First-principles data

When LiY3SiSe7 in P6_3 is calculated with r2SCAN, the electronic dielectric permittivity εel (r2SCAN meta-GGA) is 7.61.

We ran r2SCAN on coesite (SiO2) in C2/c and found that its electronic dielectric permittivity εel (r2SCAN meta-GGA) is 2.54. Measurements on SiO2 (α-quartz, P3121) find an electronic permittivity of 2.4.

We ran r2SCAN on Rb2KNaO2 in Ibam and found that its electronic dielectric permittivity εel (r2SCAN meta-GGA) is 3.14.

We ran r2SCAN on CaMgZr2N4 in R-3m and found that its electronic dielectric permittivity εel (r2SCAN meta-GGA) is 8.11.

When Be3WN4 in I-42m is calculated with r2SCAN, the electronic dielectric permittivity εel (r2SCAN meta-GGA) is 5.92.

We ran r2SCAN on Tl3BiF6 in R3 and found that its electronic dielectric permittivity εel (r2SCAN meta-GGA) is 3.45.

When GaGeSiAs in R3m is calculated with r2SCAN, the electronic dielectric permittivity εel (r2SCAN meta-GGA) is 12.60.

When CuInGeSe4 in I-4 is calculated with r2SCAN, the electronic dielectric permittivity εel (r2SCAN meta-GGA) is 9.11.

We ran r2SCAN on BaC4O4 in C2/m and found that its electronic dielectric permittivity εel (r2SCAN meta-GGA) is 3.06.

We ran r2SCAN on Ga(NH2)F2 in Imm2 and found that its electronic dielectric permittivity εel (r2SCAN meta-GGA) is 2.36.

When KYO2 in R-3m is calculated with r2SCAN, the electronic dielectric permittivity εel (r2SCAN meta-GGA) is 3.34.

We ran r2SCAN on AgGaTeSe in Pna2_1 and found that its electronic dielectric permittivity εel (r2SCAN meta-GGA) is 8.33.

When K2TeS2 in Imm2 is calculated with r2SCAN, the electronic dielectric permittivity εel (r2SCAN meta-GGA) is 5.06.

We ran r2SCAN on cubic double perovskite Sr2AlTaO6 and found that its electronic dielectric permittivity εel (r2SCAN meta-GGA) is 4.02.

When CaYAlO4 in Cmcm is calculated with r2SCAN, the electronic dielectric permittivity εel (r2SCAN meta-GGA) is 3.84.

When Zn2PCl in Pmc2_1 is calculated with r2SCAN, the electronic dielectric permittivity εel (r2SCAN meta-GGA) is 5.44.

When CsTaB2O6 in Pmn2_1 is calculated with r2SCAN, the electronic dielectric permittivity εel (r2SCAN meta-GGA) is 3.21.

We ran r2SCAN on TaNbSe2Cl2 in Pmn2_1 and found that its electronic dielectric permittivity εel (r2SCAN meta-GGA) is 10.72.

We ran r2SCAN on BiAlTeO6 in P-31c and found that its electronic dielectric permittivity εel (r2SCAN meta-GGA) is 4.39.

When LaTiSbO6 in P312 is calculated with r2SCAN, the electronic dielectric permittivity εel (r2SCAN meta-GGA) is 4.24.

We ran r2SCAN on K2NiF4-type Rb2MgF4 in I4/mmm and found that its electronic dielectric permittivity εel (r2SCAN meta-GGA) is 2.07.

When RbAgF6 in R-3 is calculated with r2SCAN, the electronic dielectric permittivity εel (r2SCAN meta-GGA) is 2.73.

When Cs2Sn2O3 in Pm-3m is calculated with r2SCAN, the electronic dielectric permittivity εel (r2SCAN meta-GGA) is 4.22.

When Ba2AlSbO6 in Fm-3m is calculated with r2SCAN, the electronic dielectric permittivity εel (r2SCAN meta-GGA) is 4.10.